Computed values

1. CdTe(001) contacted by Au: r2SCAN with HSE06 band edges (remark: this method failed a lab check: a barrier's change between two contacts on one III–V crystal; this method failed a lab check: a barrier's change between two nitrides or other such compounds on Si or Ge) E$_{c}$ − E$_{F}$ at the interface 0.428 eV, E$_{F}$ − E$_{v}$ at the interface 0.815 eV; vs lab value: Au on CdTe: Schottky barrier for electrons = 0.86 eV (300 K, n-type; average where reported values spread), Schottky barrier for holes = 0.68 eV (interface Fermi level above valence band maximum)
2. Fd-3m Ti2C(100) on Pm-3m BaZrO3(100): r2SCAN+rVV10 with HSE06 band edges (remark: this method failed a lab check: a barrier's change between two metals on one substrate) E$_{c}$ − E$_{F}$ at the interface 0.665 eV, E$_{F}$ − E$_{v}$ at the interface 4.01 eV